{"formula": "triclinic barium zinc pyrophosphate (BaZnP2O7)", "sg": "P-1", "case": "Ga atom occupying a Zn lattice site (Ga_Zn), 1 in every 4 substituted", "xc": "PBEsol", "substitution energy [eV]": 1.41}
{"formula": "cubic Co1 Ge1 V1", "sg": "F-43m", "case": "As atom occupying a Ge lattice site (As_Ge), 1 in every 8 substituted", "xc": "PET-OMat-S (machine-learned potential)", "substitution energy [eV]": -0.31}
{"formula": "hexagonal Ba3 Sr1", "sg": "P-6m2", "case": "La atom occupying a Ba lattice site (La_Ba) (next to 12 Ba), 1 in every 27 substituted", "xc": "PBEsol", "substitution energy [eV]": 0.66}
{"formula": "CaF2-type nickel disilicide", "case": "Mg atom occupying a Si lattice site (Mg_Si), 1 in every 32 substituted", "xc": "optB88-vdW", "remark": "doubtful: it includes the strain energy of another functional's geometry", "substitution energy [eV]": -0.91}
{"formula": "h-yttrium indium oxide", "case": "Ta atom occupying an Y lattice site (Ta_Y) (site 2 of 2), 1 in every 6 substituted", "xc": "r2SCAN", "substitution energy [eV]": 4.04}
{"formula": "orthorhombic Si6 Sr1", "sg": "Cmcm", "case": "Al atom occupying a Si lattice site (Al_Si) (site 2 of 3), 1 in every 36 substituted", "xc": "WC", "remark": "doubtful: it includes the strain energy of another functional's geometry", "substitution energy [eV]": -0.04}
{"formula": "rhombohedral Bi2 Ca1 O6 Zr1", "sg": "R3", "case": "Cd atom occupying a Bi lattice site (Cd_Bi) (site 2 of 2), 1 in every 8 substituted", "xc": "r2SCAN+D3(BJ)", "substitution energy [eV]": 1.47}
{"formula": "orthorhombic Ga1 In1 P1 Sb1", "sg": "I212121", "case": "As atom occupying a P lattice site (As_P), 1 in every 8 substituted", "xc": "LDA", "remark": "doubtful: it includes the strain energy of another functional's geometry", "substitution energy [eV]": 0.06}
{"formula": "rhombohedral Ca8 Sb6 Sr1", "sg": "R-3", "case": "Se atom occupying a Sb lattice site (Se_Sb), 1 in every 12 substituted", "xc": "AM05", "remark": "doubtful: it includes the strain energy of another functional's geometry", "substitution energy [eV]": -0.68}
{"formula": "CuPS3", "sg": "P42/mnm", "case": "Sn substituting for P, 1 in 8", "xc": "r2SCAN+SOC", "remark": "doubtful: it includes the strain energy of another functional's geometry", "substitution energy [eV]": 0.14}
{"formula": "monoclinic Bi3 Sb3 Se2 Te7", "sg": "Cm", "case": "S atom occupying a Se lattice site (S_Se) (next to 1 Bi and 2 Sb), 1 in every 6 substituted", "xc": "r2SCAN+rVV10", "remark": "doubtful: it includes the strain energy of another functional's geometry", "substitution energy [eV]": 0.05}
{"formula": "α-manganese molybdate", "case": "Co atom occupying a Mn lattice site (Co_Mn) (site 2 of 2), 1 in every 4 substituted", "xc": "PBEsol", "remark": "not the ground state; doubtful: the cell isn't fully relaxed", "substitution energy [eV]": 1.76}
{"formula": "rhombohedral P2 Sb1 Sn4", "sg": "R-3m", "case": "Al atom occupying a Sn lattice site (Al_Sn) (6-fold site), 1 in every 16 substituted", "xc": "r2SCAN", "substitution energy [eV]": -0.07}
{"formula": "KInBr3", "sg": "P-3", "case": "Si substituting for In (site 2 of 2), 1 in 8", "xc": "LDA", "remark": "doubtful: it includes the strain energy of another functional's geometry", "substitution energy [eV]": 2.01}
{"formula": "cubic Ga3 Ru1 Sc1", "sg": "Pm-3m", "case": "Sn atom occupying a Ga lattice site (Sn_Ga) (14-fold site), 1 in every 18 substituted", "xc": "LDA", "remark": "doubtful: it includes the strain energy of another functional's geometry", "substitution energy [eV]": -0.12}
{"formula": "ZnTe", "sg": "F-43m", "case": "Pt substituting for Zn, 1 in 16", "xc": "LDA", "remark": "doubtful: it includes the strain energy of another functional's geometry", "substitution energy [eV]": 1.79}
{"formula": "monoclinic As1 Ni5", "sg": "C2/m", "case": "Sb atom occupying an As lattice site (Sb_As), 1 in every 6 substituted", "xc": "r2SCAN", "substitution energy [eV]": 0.59}
{"formula": "Al6C3N2", "sg": "R-3m", "case": "Cr substituting for Al (next to 3 C), 1 in 18", "xc": "PET-OMat-S (machine-learned potential)", "substitution energy [eV]": 1.05}
{"formula": "In2GaAlP4", "sg": "Amm2", "case": "Si substituting for P (next to 2 Ga and 2 In), 1 in 24", "xc": "PBEsol", "substitution energy [eV]": 1.72}
{"formula": "cubic B1 Ni6 Sc2", "sg": "Fm-3m", "case": "Al atom occupying a B lattice site (Al_B), 1 in every 4 substituted", "xc": "r2SCAN+SOC", "remark": "doubtful: it includes the strain energy of another functional's geometry", "substitution energy [eV]": 1.36}
{"formula": "wurtzite-stannite Cu2HgSiS4", "case": "Ca atom occupying a Cu lattice site (Ca_Cu), 1 in every 8 substituted", "xc": "r2SCAN", "substitution energy [eV]": -1.96}
{"formula": "CrSbS3", "sg": "Pnma", "case": "P substituting for S (next to 2 Cr and 1 Sb), 1 in 24", "xc": "r2SCAN", "substitution energy [eV]": 1.96}
{"formula": "rhombohedral Ag1 Bi6 Pt1", "sg": "R-3", "case": "Cd atom occupying an Ag lattice site (Cd_Ag), 1 in every 4 substituted", "xc": "vdW-DF3-opt1", "remark": "doubtful: it includes the strain energy of another functional's geometry", "substitution energy [eV]": 0.00}
{"formula": "Cd3HgZn3Te7", "sg": "R3m", "case": "Mg substituting for Zn (site 1 of 3), 1 in 9", "xc": "PBEsol", "substitution energy [eV]": -0.93}